DFT results

Formula, System, Theory, Change in harmonic wavenumber when the defect's carbon-12 atom is replaced by carbon-13 [cm⁻¹]
diamond cubic Si, "C_i–Te_Si, charge +2, C1 symmetry, local vibrational mode: the 5th highest of 5, mostly of atoms other than the defect's C", r²SCAN, -0.7